{"formula": "CoSi", "sg": "P2_13", "case": "unsupported 1.75-nm-thick nanosheet with (100) faces, made, 32 atomic layers, both faces Co/Si-terminated and cut 0.87 Å above the next Co/Si layer, with 5.2 O atoms/nm² adsorbed in an ordered layer on the top face, 300 K, current along the less conductive in-plane <100> axis", "xc": "r2SCAN", "remark": "not checked against measurements; magnetic here, unlike the bulk, perhaps spuriously", "Sharvin conductance per unit width [G₀/nm]": 2.85, "Sharvin conductance per unit cross section G_Sh/A [×10¹⁵ S/m²]": 0.126, "ratio of ballistic conductance per cross-sectional area to that of the bulk": 1.92, "conductivity relative to bulk at the same constant relaxation time": 1.68, "relative contribution of the majority spin channel to the total ballistic conductance [%]": 45}
{"formula": "bare Si(001)-(2×1) surface, biaxial strain −3.0%", "case": "neutral Bi atom on Si's site, 2.22 nm² cell", "xc": "r2SCAN+rVV10", "remark": "this method missed its lab check; may include the trapping of the dopant's carrier", "layer-9-to-layer-6 segregation energy, negative values favour segregation [eV]": -0.13}
{"formula": "bilayer of GaSe-type GaInS2 (S-Ga-In-S from the bottom) on SnSe2 sliding from AbC AbbA to AbC BccB stacking", "case": "sites lettered from the bottom, anions in capitals, strained to a common lattice", "xc": "LDA", "remark": "not checked against measurements", "lattice parameter a [Å]": 3.712, "Δ(V_vac,top − V_vac,bottom) [mV]": 18.5, "switchable 2D polarization (half the absolute change in out-of-plane dipole moment per unit area) [pC/m]": 0.082, "E_barrier for interlayer sliding out of AbC AbbA stacking [meV per unit cell]": 21.53, "ΔE/A for sliding out of AbC AbbA stacking [meV/Å^2]": 1.804, "ΔE_slide out of AbC BccB stacking [meV per unit cell]": 14.83}
{"formula": "Mg-Ge co-doped h-BN-like GaN (12.5% Mg, 12.5% Ge of cation sites), constrained to be planar", "case": "stress-free, one quasi-random Ga36Mg6Ge6N48 cell", "xc": "r2SCAN+rVV10", "mean atomic charge of Ga from Bader analysis [e]": 1.70, "mean atomic charge of Ge from Bader analysis [e]": 2.10, "mean atomic charge of Mg from Bader analysis [e]": 1.71, "mean atomic charge of N from Bader analysis [e]": -1.75}
{"formula": "BN", "sg": "F-43m", "case": "O on N's site next to S on N's site, charge +1, spin 1/2, about Cs symmetry, nucleus: O with 3 B at 1.54 to 1.55 Å, part of the defect, 2.11 Å from the atom with the most spin", "xc": "r2SCAN on HSE06 geometries", "remark": "this charge is never the stable one", "electric quadrupole interaction constant eQV_zz/h of O-17 [MHz]": 6.96, "spin-up minus spin-down electron count in the atom's Voronoi cell [electrons]": 0.076}
{"formula": "wurtzite ZnO", "sg": "P63mc", "case": "Li on Zn's site next to N on O's site, charge -1, spin 1/2, about C3v symmetry, nucleus: Li with 3 O at 1.92 Å and 1 N at 2.32 Å, part of the defect, 2.32 Å from the atom with the most spin", "xc": "r2SCAN on HSE06 geometries", "⁷Li isotropic hyperfine coupling constant [MHz]": 5.70, "anisotropic ⁷Li hyperfine constant b (A∥ = a + 2b) [MHz]": 3.25, "⁷Li quadrupole coupling constant (QCC) [MHz]": -0.29, "spin-up minus spin-down electron count in the atom's Voronoi cell [electrons]": 0.036}
{"formula": "CH3CHOH on Ir(111) with 7.8 preadsorbed Cl atoms per nm²", "case": "1.03 nm² cell", "xc": "RPBE//rev-vdW-DF2", "remark": "the same calculation in rev-vdW-DF2 missed its lab check on clean surfaces; the search may have missed a lower arrangement of the layer", "E_form (ref. CH4(g), H2O(g), H2(g)) [eV]": 3.63, "adsorption energy difference from the bare surface (positive if weaker) [eV]": 1.29}
{"formula": "Rh(111)/Pca2_1-Hf0.5Zr0.5O2(111)/Rh(111) junction in short circuit", "case": "6 cation planes thick, ordered alloy, fcc Rh strained to fit the film, abrupt single-domain model, polarization counted from cubic fluorite, with 1/2 N added for each outermost cation at its top interface, polarized toward the top interface", "xc": "PBEsol on r2SCAN+rVV10 geometries", "remark": "not checked against measurements", "out-of-plane E-field in the film (negative if depolarizing) [MV/cm]": 1.4}
{"formula": "rutile (TiO2)", "case": "pair made of gallium incorporated on the titanium sublattice and hydrogen at an interstitial site (Ga(Ti)–H(i)), charge 0, atom: Ti with 6 O at 1.85 to 2.13 Å and 1 H at 2.37 Å, 2.4 Å from the defect", "xc": "PBEsol ΔSCF on r2SCAN geometries", "remark": "such values missed their lab check, which had only other elements", "Ti 2p binding energy shift with respect to the pristine bulk [eV]": -0.14}
{"formula": "gaseous CrO2H(OiPr)", "case": "name: hydrido(isopropoxo)dioxochromium", "xc": "binary-encounter-Bethe (BEB) theory on G0W0 levels//ωB97X-D3(BJ)", "remark": "not checked against measurements", "total electron ionization cross section at 100 eV [Å²]": 16.4, "total electron ionization cross section at 200 eV [Å²]": 13.9, "total electron ionization cross section at 500 eV [Å²]": 8.56, "total electron ionization cross section at 1000 eV [Å²]": 5.30}
{"formula": "(101) surface of α-cristobalite SiO2 with 4.9 Q³ silanols/nm²", "case": "band of the bend of CH bonded to two C and Hf (mixed with the C-C stretch of CH bonded to two C and Hf; the 3rd highest in wavenumber of 5 such; 2 modes per cell) at the reacting site after the step O-Hf(C5H5)(NMe2)(OH)* + H2O → O-Hf(C5H5)(OH)2* + HNMe2 (earlier: HfCp(NMe2)3 binds at O-H and loses NMe2 as HNMe2, then H2O replaces the grafted group's NMe2 with OH, releasing HNMe2), 1.6 nm² cell", "xc": "PBEsol", "remark": "such values missed their lab check in r2SCAN+rVV10; the product may have lower forms", "intensity-weighted band center in the harmonic approximation [1/cm]": 1005}
{"formula": "PtSSe (S-Pt-Se from the bottom) on ZrS2 bilayer in AbC AbC stacking", "case": "sites lettered from the bottom, anions in capitals, strained to a common lattice", "xc": "rev-vdW-DF2", "remark": "not checked against measurements; sensitive to the choice of valence shells", "vertical separation between the closest atomic planes of neighboring layers [Å]": 2.760}
{"formula": "V-doped SiGe (F-43m, 3.7×10²⁰ cm⁻³, 1.56% of Ge sites substituted)", "case": "ordered alloy, periodic array of neutral dopants, at the undoped r2SCAN lattice, no spin-orbit coupling", "xc": "TASK on r2SCAN geometries", "remark": "the same calculation in HSE06 missed its lab check", "hole optical effective mass [mₑ]": 0.363, "unscreened plasma frequency [eV]": 1.18}
{"formula": "polar orthorhombic (Pca21) Hf0.5Zr0.5O2 with Ba on 3.12% of the cation sites and compensating vacancies on 1.56% of the O sites", "case": "(001) film at 0% biaxial strain, one quasi-random Zr16Hf15BaO63 cell, uniform polarization reversal with the polar and spacer layers swapping roles", "xc": "LDA", "remark": "not checked against measurements", "polarisation switching barrier [meV per formula unit]": 64.8, "E_reversed − E_initial (dopants fixed in place) [meV per formula unit]": 29.6, "P_sp (half the switching charge along c) [μC cm⁻²]": 51.8}
{"formula": "clean (001) surface of monoclinic HfO2", "case": "ordered monolayer of the carboxylic acid C13H23F3O2 (R-COOH → RCOO* + H*, R = 12,12,12-trifluorododecyl, H* on a surface anion), 2.53 molecules per nm², 2 per cell", "xc": "rev-vdW-DF2", "remark": "this kind of calculation missed its lab check; such changes were mostly too negative; the surface may rebuild to a lower form; includes a rearrangement of the surface", "Φ_coated − Φ_uncoated (step in E_vac at zero band bending) [eV]": -0.64}
{"formula": "a 2-atom Re cluster on bare ZrN(100)", "case": "lowest form found, unreacted with the surface", "xc": "PBEsol", "remark": "the same calculation in r2SCAN+rVV10 missed its lab check", "cluster binding energy per atom vs. separated adatoms on the surface (positive = bound) [eV]": 0.83, "E_detach (one atom to an isolated adatom) [eV]": 1.65, "excess energy per atom relative to the bulk metal [eV]": 3.14, "E_b = (E_slab + n E_atom − E_cluster/slab)/n [eV]": 5.65}